First-principles data

## Si2 Ti1 Zr1 (010) (space group P2_1/m, monoclinic), 7.4 Å thick film
PW91 results
work function Φ: 3.73 eV

## Co1 Cu2 (110) (space group I4/mmm, tetragonal), 6.9 Å thick film
revPBE results
work function Φ: 4.25 eV

## Ge1 Sb2 Se4 (space group R3m, rhombohedral), two-dimensional structure, 2-layer stack
DFT-LDA results
remark: doubtful
work function Φ: 5.91 eV

## Co1 Fe1 Ni2 (110) (space group Pmmm, orthorhombic), 8.0 Å thick film
DFT-LDA results
work function Φ: 5.15 eV

## Ge1 S1 Se5 Sn2, In dopant on a Sn site (next to 2 S and 4 Se) in a sheet, In doping level: 16.7%
DFT (PBE) results
remark: doubtful
work function Φ: 5.73 eV

## TaSiC2 (space group R3m), (11-20) surface, 8.0 Å film
rev-vdW-DF2 results
work function Φ: 4.38 eV

## hcp Hf (10-10) (space group P6_3/mmc, hexagonal), 11.0 Å thick film
DFT (r2SCAN) results
work function Φ: 3.92 eV
experiment: Hf (P63/mmc): work function = 3.9 eV (commercially pure, 0.2-3% Zr)

## Cu1 Ni2 (11-20) (space group P-3m1, trigonal), 3.8 Å thick film
DFT (PBE) results
work function Φ: 4.41 eV

## C1 Mo2 (010) (space group Pbcn, orthorhombic), 6.1 Å thick film
DFT (PBE) results
work function Φ: 4.19 eV
experiment: C1 Mo2 (phase not stated): work function = 4.74 eV

## Ni1 P2, (001)-oriented film, roughly 14 Å in thickness, outermost P sites occupied by Se
DFT (PBE) results
work function Φ: 4.75 eV

## N2 Nb1 Ta1 (100) (space group Amm2, orthorhombic), 4.4 Å thick film
PW91 results
work function Φ: 4.16 eV

## HfZr2N3 (space group Immm), (001) surface, 19.3 Å film
DFT (PBE) results
work function Φ: 2.78 eV

## L12 Ni3Fe (111), 6.1 Å thick film
DFT (PBE) results
work function Φ: 5.00 eV

## Al1 As1 Ba2, (010)-oriented film, ~8 Å thick, indexed on the ordered crystal's axes
revPBE+D3(BJ) results
work function Φ: 2.83 eV

## Hf1 Se1 Te1, neutral Te-on-Se antisite in a sheet, 48 atoms/cell
DFT (r2SCAN) results
remark: doubtful
work function Φ: 4.74 eV

## Co1 Ni2 Si6 (100) (space group I4/mmm, tetragonal), 3.8 Å thick film
PW91 results
work function Φ: 4.40 eV

## Mn1 P1, (100)-oriented film, roughly 8 Å in thickness, outermost P sites occupied by As
DFT-LDA results
remark: doubtful
work function Φ: 4.85 eV

## As4 Li4 Ni1 Pd1 (100) (space group C2/m, monoclinic), 6.3 Å thick film
DFT (PBEsol) results
work function Φ: 3.32 eV

## MnBiSbTe4, Sn substituting for Sb in a sheet, 1 in 4
DFT-LDA results
remark: doubtful
work function Φ: 4.69 eV

## Cu1 Ga1 Te2 (11-20) (space group R-3m, rhombohedral), 8.1 Å thick film
DFT (PBE) results
work function Φ: 4.77 eV

## Al1 Zn1 (11-20) (space group R-3m, rhombohedral), 5.7 Å thick film
PBE+D3 results
work function Φ: 4.29 eV

## Fe2ZrSi2 (space group I4/mmm), (100) surface, 5.7 Å film
DFT (PBE) results
remark: doubtful
work function Φ: 4.62 eV

## C1 Ti1 W1 (11-20) (space group P3m1, trigonal), 7.5 Å thick film
DFT (PBE) results
work function Φ: 3.65 eV

## Ag1 Mg1 Ti1 Tl1, (110)-oriented film, thickness: approx. 10 Å
DFT (r2SCAN) results
work function Φ: 4.15 eV

## Ge2 Ni1 Pd1 (100) (space group Pmn2_1, orthorhombic), 3.5 Å thick film
DFT (PBEsol) results
work function Φ: 4.88 eV

## W (110), 8.9 Å thick film
DFT (r2SCAN) results
work function Φ: 4.88 eV
experiment: work function = 5.25 eV ((110) face, clean surface)

## Be1 Ni1, (110)-oriented film, thickness: approx. 11 Å
DFT (PBEsol) results
work function Φ: 5.28 eV

## TiSSe (space group P63mc), sheet, 3 layers
vdW-DF2 results
work function Φ: 5.62 eV

## Au1 Sb2 Sn2 (001) (space group C2/c, monoclinic), 13.0 Å thick film
DFT (r2SCAN) results
work function Φ: 4.20 eV

## Sc1 Te10 V1 (space group Amm2, orthorhombic), two-dimensional structure, 1L
PBE+D3(BJ) results
remark: doubtful
work function Φ: 4.68 eV

## rocksalt VC (001), 16.5 Å thick film
DFT (r2SCAN) results
work function Φ: 4.25 eV
experiment: VC (Fm-3m): work function = 3.85 eV (298 K)

## Fe4 S1 Se3, two-dimensional structure
DFT (PBE) results
remark: doubtful
work function Φ: 4.40 eV